Crystal	Space group	Case	lab value	Functional	Remark	Result
T1-pentamolybdenum trisilicide	-	-	formation enthalpy = -66 kcal/mol, or -0.358 eV/atom (298 K)	r2SCAN+rVV10//rev-vdW-DF2	-	E_form -0.41 eV/atom
the gas-phase dissociation W(tBu)Cl5⁺ (rearranged) → W(tBu)Cl4⁺ + Cl	-	-	-	ωB97M-V//ωB97X-D3(BJ)	not checked against measurements; a ground state's spin is unsure	D(0 K) 3.23 eV
β-Si3N4(0001) with 6.0 NH2 and 6.0 NH per nm²	-	etch step (*N)2SiF2 + NH3(g) → (*N)SiF2(NH2) + *NH (NH3 breaking the Si-N back bond; once the site has reacted with 1 HF; the site also has a dative bond to *NH2), 1.50 nm² cell	-	rev-vdW-DF2//r2SCAN+rVV10	not checked against measurements; other bonds change too	energy change from the separated reactants to the product -0.53 eV; ΔE_rxn (separated reactants → product, most favourable site found) -0.59 eV
YAu2Si2	I4/mmm	-	-	DFT-PBEsol	not checked against measurements	ballistic conductance per unit area across the (001) plane 0.461 ×10¹⁵ S/m²; ballistic conductance per unit area across the (100) plane 0.436 ×10¹⁵ S/m²; ballistic conductance per unit area across the (110) plane 0.432 ×10¹⁵ S/m²; ballistic conductance per unit area across the (101) plane 0.450 ×10¹⁵ S/m²; ballistic conductance per unit area across the (111) plane 0.437 ×10¹⁵ S/m²; ⟨G/A⟩ in the ballistic limit, averaged over all plane normals 0.453 ×10¹⁵ S/m²
In-Ga-O in the amorphous phase (In:Ga at. ratio 3:1)	-	O atom (bonded to 4 In; 2.74 Å from the defect) at interstitial H (charge -1; as a hydroxyl; nearest metals In at 2.6 Å, In at 2.6 Å, In at 3.2 Å, Ga at 3.2 Å and In at 3.3 Å)	-	HSE06 on r2SCAN geometries	such values missed their lab check; a learned potential made the glass; it may ionize in a larger cell; metals trap two of the electrons, and in HSE06 such forms are almost never as stable as charge +1	oxygen-17 quadrupolar coupling C_Q 1.97 MHz
undercoordinated Si atom with three O neighbours near the interface of 4H-SiC/SiO2 on the polar faces of the 4H-SiC	-	4.6 Å into the amorphous SiO2 from interface 1, the Si face, (0001), of 4H-SiC against SiO2, total charge 0, reaction: Si• + HF → Si-F + H	-	DFT-HSE06	one path at one site in one model; the released atom ends up bonded, not free; an end point may not be fully relaxed; not checked against measurements	relative energy of the final state (zero: separated neutral dangling bond and HF gas molecule) -3.21 eV; reaction energy referenced to isolated reactants, with the products fully separated -0.95 eV
W atom at an interstitial site inside a suspended 2H-WS2 monolayer	-	-	-	r2SCAN+rVV10	the same atoms are lower as another defect; not checked against measurements	defect formation energy in the neutral charge state, with the W chemical potential set by bcc W 5.79 eV; ΔE_f, neutral charge state, W-rich conditions 5.79 eV; ΔE_f, neutral charge state, S-rich conditions 8.34 eV
wurtzite gallium nitride	P63mc	Ga self-interstitial, net spin 1 μB at charge +2 and 0 μB at charge +1	-	r2SCAN + one-dimensional multiphonon theory with HSE06 coupling	one vibration describes it poorly; from an extrapolated curve; near or past the s-wave limit, so it only shows fast capture; such values missed their lab check badly, and real capture can be far faster	electron capture cross-section σ_n at 300 K via direct multiphonon emission, defect charge q = +2 before capture 5.4e-12 cm²
product complex of the gas-phase reaction WCl5 + Si(OCH3)(OSiH3)3 → W(OSi(OSiH3)3)Cl4 + CH3Cl	-	doublet; second reactant: a molecular model of a methoxy group; surface modeled: silica	-	ωB97X-D3(BJ)	-	entropy relative to the separated reactants at 298 K and 1 bar -214.5 J/(mol K); Hirshfeld partial charge summed over the first reactant's atoms 0.06 e; net spin population on the first reactant fragment 1.00
a single Rh adatom on two layers of pseudomorphic Rh on Ir(111)	-	-	-	RPBE	the same calculation in r2SCAN+rVV10 missed its lab check on metal adatoms; functionals disagree on its spin; the added element's arrangement is assumed	adatom binding energy relative to the free atom (negative = bound) -3.788 eV
(La, Y)-codoped ZrO2 in the antipolar Pbca structure (3.12% and 3.12% cation substitution, respectively, with compensating vacancies at 1.56% of O sites)	-	stress-free, one quasi-random Zr30LaYO63 cell	-	DFT-PBEsol	not checked against measurements	theoretical bandgap (counting any defect levels) 3.53 eV
alpha-titanium	P63/mmc	W-vacancy complex (W_Ti–V_Ti), in the lowest form on its migration path	-	RPBE	a rival form or path lies close; the same calculation in PBEsol missed its lab check	trace of the relaxation volume tensor -9.3 Å³
atomic O adsorbed on amorphous SiO2 with 4.1 Si-CH3 per nm²	-	coverage 0.69 per nm²	-	r2SCAN+rVV10	one small patch, and a learned potential made the glass; at best metastable, as a reacted form is lower in r2SCAN+rVV10; a bond of the surface opens	adsorption-induced deformation energy of the surface 3.35 eV; ΔE_int of the deformed adsorbate and slab -5.06 eV; ΔE_c,nl on adsorption (nonlocal dispersion term) -0.08 eV; adsorption ΔZPE 0.10 eV; highest harmonic wavenumber of the adsorbate 970 1/cm
gas-phase reaction V(OEt)4 → V(OEt)3 + OEt	-	-	-	r2SCAN-D4//PBE0-D3(BJ)	not checked against measurements	BDE at 298 K 359.3 kJ mol⁻¹
Ba-substituted m-phase HfO2 (P21/c) with a Ba cation fraction of 3.12% and a compensating O-vacancy fraction of 1.56%	-	clamped to the polar phase's (111) plane at -2% biaxial strain, in its own lowest orientation, one quasi-random Hf31BaO63 cell	-	r2SCAN+rVV10	the monoclinic phase is strongly distorted	effective coordination number around Ba 6.2; mean bond distance of Ba to its bonded neighbours 2.557 Å; effective coordination number around Hf 6.3; mean bond distance of Hf to its bonded neighbours 2.107 Å; effective coordination number around O 3.2; mean bond distance of O to its bonded neighbours 2.111 Å
substoichiometric polar Pca2_1 ZrO2 with uncompensated oxygen vacancies occupying 3.12% of the O sublattice	-	stress-free, Zr32O62 cell, uniform polarization reversal with oxygen crossing the cation planes, through Pbcm	-	r2SCAN+rVV10	-	mean anion–cation relative displacement 0.694 Å; mean effective charge of an anion over its switching displacement -2.02 e
gas-phase dissociation B(vinyl)Cl2⁺ → BCl2 + C2H3⁺	-	-	-	ωB97M-V//ωB97X-D3(BJ)	not checked against measurements	D(0 K) 3.39 eV
YCuSi	P63/mmc	r2SCAN structure	-	LAK	-	resistivity–mean free path product for transport along a, constant-λ approximation 24.4 ×10⁻¹⁶ Ω m²; c-axis ρ₀λ figure of merit in the constant-mean-free-path approximation 43.0 ×10⁻¹⁶ Ω m²; ρ_0λ from the directionally averaged conductivity in the constant-mean-free-path approximation 28.5 ×10⁻¹⁶ Ω m²
amorphous InGaZnO4 (cooled at 270 K/ps)	-	Zn atom (bonded to 4 O; 3.95 Å from the defect) at an O vacancy (charge 0; the missing O was bonded to 2 In and 2 Zn; nearest metals Zn at 1.7 Å, In at 1.9 Å, In at 2.1 Å, Zn at 2.6 Å and Zn at 3.2 Å)	-	DFT-r2SCAN	such values missed their lab check; a learned potential made the glass	⁶⁷Zn quadrupole coupling constant (C_Q) 30.6 MHz; quadrupole asymmetry parameter η 0.46
splitting of SiCl(CH3)3* into co-products SiCl(CH3)2* and CH3* on the (0001) face of ruthenium	-	-	-	r2SCAN+rVV10//rev-vdW-DF2	the same calculation in rev-vdW-DF2 missed its lab check; only an estimate, as no saddle converged; further bonds break past the saddle	forward barrier E_a,fwd, referenced to the adsorbed reactant 0.78 eV; transition-state energy relative to the gas-phase reactant -0.10 eV
one Mo atom on free-standing monolayer 1H-MoS2 with Re in place of one Mo	-	-	-	HSE06+rVV10 on r2SCAN+rVV10 geometries	the same calculation in r2SCAN+rVV10 missed its lab check; a lower state that displaces an atom of the sheet isn't counted	binding energy at the most stable site, relative to the free atom (positive = bound) 2.70 eV; energy at the most stable site relative to an adatom on the pristine sheet -1.49 eV
free pair of neutral chromium and lutetium atoms	-	lowest electronic state found, relative to the separate atoms	-	scalar-relativistic r2SCAN	not checked against measurements	interatomic potential at 0.3 Å 9457.1 eV; interatomic potential at 0.35 Å 6283.2 eV; interatomic potential at 0.4 Å 4259.0 eV; interatomic potential at 0.45 Å 2948.2 eV; interatomic potential at 0.5 Å 2094.5 eV; interatomic potential at 0.6 Å 1126.4 eV
atomic arsenic adsorbed on a freestanding monolayer of gray arsenic	-	-	-	r2SCAN+rVV10	-	equilibrium charge state at midgap 0.00 e
an N dangling bond (backed by two Si) with added H near the interface of SiO2 on Si3N4	-	4.4 Å into the amorphous Si3N4 from interface 1	-	DFT-HSE06	one site in one model	total spin magnetization in charge state 0 0.00 Bohr magnetons
ZnF2(110) facet	-	reaction Zn(acac)* + F* + Sn(acac)2(g) → Zn(acac)2* + SnF(acac)(g) at a top Zn atom (originally bonded to 5 F), 1.65 nm² cell	-	HSE06-D3(BJ)//r2SCAN+rVV10	not checked against measurements; a state may be metastable; crowded by its periodic images	ΔE_uptake of the ligand 0.35 eV
nitrogen vacancy in an O-rich TiN(001)/a-Al2O3/TiN(001) stack (5.2 additional O per nm²)	-	4.3 Å inside the electrode from interface 1, at a site bonded to 6 Ti, 8.6×10¹³ per cm²	-	DFT-r2SCAN	one site in one model; only its sign was checked against measurements	electron barrier shift (positive for an increase in effective work function) -0.02 eV
loss of one H atom from adsorbed CH3C(CH2)NH2 to the Cu(111) surface, leaving CH2C(CH2)NH2* and H*	-	-	-	rev-vdW-DF2	-	C–H distance in the transition state, breaking bond 1.68 Å; ν_imag of the transition state (magnitude, slab frozen) 1046 1/cm; net Bader charge of the adsorbate at the transition state -0.17 e; zero-point energy contribution to the forward activation barrier -0.19 eV
free-standing Hf0.5Zr0.5O2 slab (parent phase: tetragonal P42/nmc, orientation: (110), cation layers: 6)	-	indexed on a 3.6 × 3.6 × 5.2 Å cell, Hf and Zr in alternate planes, 2×1 cell, bare, held to its symmetry	-	r2SCAN+rVV10	not checked against measurements; keeps its phase only while its symmetry is held	⟨d_M–O⟩ for surface μ_2-O 2.04 Å; average net atomic charge (Bader) of surface oxygen with 2 cation neighbors -1.27 e; ⟨d_M–O⟩ for surface μ_4-O 2.25 Å; average net atomic charge (Bader) of surface oxygen with 4 cation neighbors -1.34 e
hexagonal ditantalum nitride	P-31m	r2SCAN structure	-	DFT-r2SCAN	-	average carrier speed at the Fermi level 5.47 ×10⁵ m/s
H interstitial in an Mo(110)/amorphous Al2O3/Mo(110) stack	-	5.9 Å from the electrode's outer plane at interface 1, in the amorphous Al2O3, 8.9×10¹³ per cm²	-	DFT-r2SCAN	one site in one model; only one void was searched; not checked against measurements	defect formation energy at the electrode Fermi level, referenced to H2 molecules 0.53 eV
CH3C(CH)NC* dissociation into CH3CCH* and CN* on the Co/Si-terminated CoSi(100) surface	-	-	-	r2SCAN+rVV10//rev-vdW-DF2	not checked against measurements; the slab's lower magnetic state isn't used	ΔE of reaction with adsorbates at infinite separation 0.37 eV
initially bare amorphous HfO2 surface after substitution of 2 F for each of 7.5 O atoms per nm²	-	reaction O(surface) + 2 HF(g) → 2 F(surface) + H2O(g), 1.20 nm² cell	-	r2SCAN+rVV10	not checked against measurements; a rebuilt layer, which a real surface needn't reach; one patch of a glass that a learned potential made; the slab may be too thin	coverage-averaged reaction energy, 0 → this coverage -1.96 eV; mean ΔE_rxn from 5.0 nm⁻² up to this coverage -1.54 eV